Calculated properties

compound	symmetry	system	theory	result
Sc2CSb(10-14) surface	R-3m	-	r²SCAN	r2SCAN E_ads(H2, molecular) -0.16 eV
B2 ScCu	Pm-3m	no spin	r²SCAN	crystallographic density Dx 5.32 g/cm3; E_coh 4.23 eV per atom; density of states at the Fermi level 0.619 per eV per atom
Li2NdCuOSeS	Pmmn	-	r2SCAN+rVV10	crystallographic density Dx 5.09 g/cm3; energy above the lowest-energy combination of other phases 13 meV atom⁻¹
NH4InSeS	P212121	-	r2SCAN+rVV10	crystallographic density Dx 3.34 g/cm3; energy above the lowest-energy combination of other phases -28 meV atom⁻¹; E_coh 3.33 eV per atom
AlGeTe	P-3m1	-	vdW-DF3-opt2	crystallographic density Dx 4.46 g/cm3; energy above the lowest-energy combination of other phases -28 meV atom⁻¹
CsBa2W2ReO12	C2/c	-	r²SCAN	Wulff-averaged surface energy 0.24 J/m^2; percentage of total facet area from the dominant form in the equilibrium morphology 58 %; flatness of the Wulff construction 3.02; elongation of the crystal's equilibrium form 1.11; Wadell sphericity of the Wulff polyhedron 0.75; formation energy of a 5 nm nanoparticle -2.543 eV per atom
ZnBe3Se4	I-42m	-	HSE06 with spin-orbit coupling where it matters, averaged at 300 K, over all directions	average hole effective mass (HSE06) 0.62 m0
Er2NiRhAs2(10-14) surface	P-6m2	non-spin-polarized	r2SCAN+rVV10	surface energy γ 1.45 J/m^2
LiHgVO4	Imma	-	r2SCAN+U	average volume per atom 12.3 Å^3/atom
silver antimonate (AgSbO3)	Pmma	-	an optimally tuned hybrid (PBE-based, with a spin-orbit correction)	calculated difference between the minimum direct gap and the fundamental gap with the optimally tuned hybrid functional 0.23 eV
spinel GeSi2N4	-	-	r²SCAN	average volume per atom 8.8 Å^3/atom
LiBaPd	P4/nmm	-	r²SCAN	average volume per atom 26.1 Å^3/atom
La6Ir3O	Cmc21	-	r²SCAN	crystallographic density Dx 8.37 g/cm3; energy above the lowest-energy combination of other phases 19 meV atom⁻¹; E_coh 5.97 eV per atom; density of states at the Fermi level 0.67 per eV per atom
W5Ni2Rh3Ir6	Pm	-	r²SCAN	average volume per atom 14.1 Å^3/atom
HgAl2SiAs4	I-4	(102) surface	r2SCAN+rVV10	surface energy γ 0.79 J/m^2
LiNdSe2	R-3m	-	r2SCAN+rVV10	modulus of elasticity in shear 25 GPa; Young's modulus 62 GPa